Calculated properties

At the HSE06+D3(BJ) level, C$_2$H$_6$Cu (No. 14) shows a density of states N(E) averaged over approximately E$_F$ ± 0.4 eV of 0.064 states/eV per atom.